* rhombohedral Cs$_{2}$O$_{12}$TiW$_{3}$ [R3m]: r2SCAN ΔE$_{f}$ -2.56 eV/atom
* monoclinic Tb$_{4}$Te$_{15}$Y$_{6}$ [C2/m]: r2SCAN+D4 ρ 5.85 g/cm3, energy relative to the most stable decomposition products 49 meV/atom
* orthorhombic CdPbPdPt [Cmcm]: a learned potential, on a structure that the potential relaxed and DFT didn't V$_{MLIP}$ (MLIP-relaxed geometry, not DFT-relaxed) 18.42 Å3/atom, MLIP formation energy (MLIP-relaxed structure, no DFT relaxation) -0.297 eV/atom, ΔE$_{MLIP}$ vs. competing phases (MLIP-relaxed, not DFT-relaxed) 53 meV/atom
* trigonal Ir$_{2}$Si$_{3}$ [P-3m1]: r2SCAN shear modulus 64 GPa, Young's modulus E 175 GPa
* triclinic O$_{25}$Y$_{12}$ [P1]: r2SCAN+rVV10 magnetic moment 0.00 μB per atom
* trigonal AsGeS$_{4}$Zr$_{2}$ [P-3m1]: the study of doping limits (r2SCAN+rVV10, against HSE06's band edges) E$_{pin}$(p-type) − E$_{VBM}$ -0.41 eV, CBM energy minus n-type Fermi-level pinning energy -0.46 eV
* triclinic HfO$_{8}$Ti$_{3}$ [P-1]: G₀W₀@r2SCAN (with r2SCAN's spin-orbit coupling added) computed lowest direct G₀W₀ quasiparticle gap including SOC 4.10 eV, computed difference between the direct and fundamental band gaps (G0W0+SOC) 0.05 eV
* TaNi2Ir [I4/mmm], (112) surface, no spin: r2SCAN surface formation energy 2.40 J m⁻²
* C3S2 [Cmce]: r2SCAN+rVV10 incompressibility 8 GPa
* trigonal Sb$_{7}$Te [P3m1]: r2SCAN+rVV10 shear modulus 15 GPa, Young's modulus E 36 GPa
* rhombohedral CFeO$_{6}$SeTl [R3]: r2SCAN+U+rVV10 largest atom-resolved magnetic moment 3.99 μ_B, saturation magnetisation μ_0M_s 0.00 T, lowest energy among non-FM spin configurations, referenced to FM -22 meV per magnetic atom
* LaPt3Ga2 [P6/mmm]: r2SCAN magnetic moment 0.00 μB per atom
* orthorhombic Dy$_{2}$Ru$_{2}$Sn [Immm]: r2SCAN shear modulus 41 GPa, Young's modulus E 110 GPa
* triclinic Al$_{2}$Cu$_{7}$O$_{10}$ [P-1]: r2SCAN+U+rVV10 average volume per atom 10.0 Å3/atom
* (10-10)-oriented hexagonal Al$_{3}$Pm surface [P6$_{3}$/mmc]: r2SCAN surface formation energy 1.12 J m⁻²
* rhombohedral B$_{4}$BiIn$_{3}$O$_{12}$ [R-3c]: r2SCAN ρ 5.89 g/cm3, energy relative to the most stable decomposition products 23 meV/atom, crystal binding energy relative to isolated atoms 5.61 eV/atom